When a Ga atom (neighbours O at 1.84, 1.84 and 1.89 Å; H at 1.60 Å; nearest metal Ga at 3.07 Å; 1.6 Å from the defect) at an O vacancy holding one H (charge 0; as H on metal; the missing O was bonded to 1 In, 1 Ga and 1 Zn; nearest metals Ga at 1.7 Å, Zn at 2.2 Å, In at 2.3 Å, Ga at 2.8 Å and Ga at 3.3 Å) in amorphous InGaZnO4 of low density (5.53 g/cm³) is calculated with LAK on r2SCAN geometries (remark: a learned potential made the glass; it may ionize in a larger cell; this form is never the stable one in HSE06), the net s spin on the atom (in its PAW sphere) is 0.016 electrons, the net p spin on the atom (in its PAW sphere) is 0.021 electrons and the net d spin on the atom (in its PAW sphere) is 0.002 electrons.